We ran r²SCAN+rVV10 on LaYI3 (#12) and found that its magnetic moment is 0.00 μB per atom.
We ran r²SCAN+rVV10 on Li2CaI4 (#82) and found that its enthalpy of formation is -1.47 eV/atom.
When LiSrAs (#187) is calculated with r2SCAN meta-GGA, the magnetic moment is 0.00 μB per atom.
We ran r2SCAN meta-GGA on SnV3N3 (#167) and found that its calculated band-gap energy is 0.00 eV.
When Y2MnFeO6 (#14) is calculated with r²SCAN+U, the spin polarisation of the current along its most favourable direction is 0.0 %, the largest altermagnetic splitting between spin-up and spin-down bands is 0.00 eV, the mean altermagnetic band splitting is 0.000 eV and the stabilization energy of the best altermagnetic state over the best non-altermagnetic state is -16.2 meV per magnetic atom.
We ran r2SCAN meta-GGA on BaMnF4 (Cmc21) and found that its magnetic polarization (J = μ_0M) from r2SCAN is 0.00 T.
We ran r2SCAN meta-GGA on Na3WCl6 (#163) and found that its magnetic moment is 0.00 μB per atom.
We ran r2SCAN meta-GGA on Li2ZrS3 (C2/c) and found that its volume per atom is 17.9 A^3/atom.